Simulation summary

NbRuC [P-62m] by GGA-PBE → density 9.643 g/cm^3, mean distance to the closest neighbouring atom 2.338 Å, cell parameter a 6.063 Å, lattice constant c 3.343 Å, mean distance d_avg of the 11 nearest atoms from the Nb site 2.612 Å